Calculated properties

the reaction Al(CH3)3* → Al(CH3)2* + CH3* on Mo(110) precovered with 4.5 N(CH3)2 per nm², 1.12 nm² cell
functional: harmonic transition-state theory on RPBE//rev-vdW-DF2
remark: the layer rearranges into a higher form than its reference, and a lower one may exist; the barrier may be far too high, as the top wasn't joined to the reactant; no saddle, as the path falls straight to the products; may be too fast, as any rise to the separated fragments isn't counted
log10 γ (reaction probability per gas-phase collision with the surface, no blocking by the layer, 300 °C): -36.6